{"formula": "NbInO4", "sg": "P2/c, monoclinic", "case": "Ag substitutional on In, with 25% silver", "xc": "HSE06", "remark": "doubtful: the cells may differ in a second way, such as a distortion that only some of them made, so their differences needn't come from the stated change", "mean distance from the doped site to its 6 nearest neighbours [Å]": 2.164}
{"formula": "Mo2CrCN2", "sg": "P-6m2, hexagonal", "case": "P substitutional on N, 1/8 substitution", "xc": "r2SCAN", "mean distance from the doped site to its 6 nearest neighbours [Å]": 2.284}
{"formula": "La3NOS2", "sg": "C2/m", "case": "Se substituting for S (6-fold site), 1 in 8", "xc": "r2SCAN", "remark": "doubtful: a label or description may not fit the structure that was computed", "mean distance from the doped site to its 6 nearest neighbours [Å]": 3.221}
{"formula": "GeBiTe3", "sg": "P-1, triclinic", "case": "Ga substitutional on Ge, 1/6 substitution", "xc": "PBEsol", "remark": "doubtful: the cells may differ in a second way, such as a distortion that only some of them made, so their differences needn't come from the stated change", "mean distance from the doped site to its 6 nearest neighbours [Å]": 3.006}
{"formula": "SnHfMg2O6", "sg": "R3, rhombohedral", "case": "Lu substitutional on Hf, 1/4 substitution", "xc": "r2SCAN", "remark": "doubtful", "mean distance from the doped site to its 6 nearest neighbours [Å]": 2.182}
{"formula": "Pb2CdSnTe4", "sg": "P2/m", "case": "As substituting for Te (next to 1 Cd, 3 Pb and 2 Sn), 4.17% As", "xc": "r2SCAN", "mean distance from the doped site to its 6 nearest neighbours [Å]": 2.962}
{"formula": "β-TiBa2O4", "case": "Sc substitutional on Ba (6-fold site), 1/8 substitution", "xc": "PBEsol", "remark": "doubtful: a label or description may not fit the structure that was computed", "mean distance from the doped site to its 6 nearest neighbours [Å]": 2.452}
{"formula": "rock-salt ScS", "sg": "Fm-3m", "case": "Se substituting for S, 6.25% Se", "xc": "r2SCAN", "remark": "doubtful: the k-mesh, or the interpolation on it, may be too coarse", "mean distance from the doped site to its 6 nearest neighbours [Å]": 2.722}